First-principles data

Formula, Functional, Remark, Result
"Im3̄m V(110) contact on P6₃mc AlN(112̄0), coincidence cell 2", r2SCAN+rVV10 with HSE06 band edges, this method failed a lab check: a barrier's change between two metals on one substrate, n-type SBH 2.18 eV; p-type SBH 3.47 eV
Pm-3m NiAl(110) on P63/mmc InGaO3(11-20), r2SCAN+rVV10 with HSE06 band edges, this method failed a lab check: a barrier's change between two metals on one substrate, n-type SBH -0.0914 eV; p-type SBH 3.39 eV
TiGe2 on GaSb(110), r2SCAN with HSE06 band edges, this method failed a lab check: a barrier's change between two contacts on one III–V crystal; this method failed a lab check: a barrier's change between two nitrides or other such compounds on Si or Ge, n-type SBH 0.330 eV; p-type SBH 0.208 eV
"Pm3̄m HoRh(110) contact on Fm3̄m SrTe(100), coincidence cell 2", r2SCAN+rVV10 with HSE06 band edges, this method failed a lab check: a barrier's change between two metals on one substrate; 4f levels left out, n-type SBH 0.145 eV; p-type SBH 2.05 eV
"P63/mmc Ti(0001) on Fm-3m Li3Sb(110), fit 4", r2SCAN+rVV10 with HSE06 band edges, this method failed a lab check: a barrier's change between two metals on one substrate, n-type SBH 0.0481 eV; p-type SBH 0.980 eV
"P2₁3 CoSi(111) contact on P4₂/nmc ZrO₂(101), coincidence cell 2", r2SCAN+rVV10 with HSE06 band edges, this method failed a lab check: a barrier's change between two metals on one substrate, n-type SBH 1.79 eV; p-type SBH 3.91 eV
Pt(111) in contact with wolframite-structured MgWO₄(010), r2SCAN+rVV10 with HSE06 band edges, -, n-type SBH 1.65 eV
"Im3̄m Fe(110) contact on Pnma CaSnO₃(001), coincidence cell 2", r2SCAN+rVV10 with HSE06 band edges, this method failed a lab check: a barrier's change between two metals on one substrate, n-type SBH 0.0749 eV; p-type SBH 4.13 eV
Lu₃Si₅/Si(001) Schottky junction, r2SCAN with HSE06 band edges, -, n-type SBH 0.0483 eV; p-type SBH 1.07 eV
TiS₂ contact to 1L-PbI₂, r2SCAN+rVV10 with HSE06 band edges, "this method failed a lab check: a barrier's change between two contacts, against spectra", n-type SBH 1.66 eV; p-type SBH 0.926 eV
I4/mmm In(101) contact on I4mm BaSrTi₂O₆(110) [perovskite (100)], r2SCAN+rVV10 with HSE06 band edges, this method failed a lab check: a barrier's change between two metals on one substrate, n-type SBH 0.125 eV; p-type SBH 3.18 eV
Pm3̄m MgAg(110) contact on Fm3̄m PbF₂(110), r2SCAN+rVV10 with HSE06 band edges, this method failed a lab check: a barrier's change between two metals on one substrate, n-type SBH 1.32 eV; p-type SBH 4.11 eV
P4₂/mnm MoO₂(001) contact on Fm3̄m MgO(100), r2SCAN+rVV10 with HSE06 band edges, this method failed a lab check: a barrier's change between two metals on one substrate, n-type SBH 3.34 eV; p-type SBH 3.36 eV
Pm3̄m ThRh₃(110) contact on P3̄m1 CaMg₂Bi₂(0001), r2SCAN+rVV10 with HSE06 band edges, this method failed a lab check: a barrier's change between two metals on one substrate, n-type SBH 0.408 eV
"I4₁/amd MoB(001) contact on I4/mmm SnF₄(001), coincidence cell 2", r2SCAN+rVV10 with HSE06 band edges, this method failed a lab check: a barrier's change between two metals on one substrate, n-type SBH 0.0772 eV; p-type SBH 5.47 eV
Ru(0001) in contact with wolframite-structured ZnWO₄(010), r2SCAN+rVV10 with HSE06 band edges, -, n-type SBH 0.534 eV